orthorhombic NaO3 [Imm2, orthorhombic] by r2SCAN meta-GGA => maximum longitudinal piezoelectric coefficient d_33 20.5 pC/N, e_33,max 0.45 C/m2, maximum effective transverse piezoelectric coefficient e31,f 0.50 C/m2, piezoelectric d coefficient for hydrostatic loading 4.2 pC/N, minimum principal converse piezoelectric coefficient d with the field along the polar axis -12.47 pC/N, largest shear component of the piezoelectric tensor d_ij 30.4 pC/N
tetragonal Ga4Te [I4/m, tetragonal] by r2SCAN+rVV10, with independent particles => k_film(193 nm) 2.20, Re(ñ) of the film at 193 nm 0.37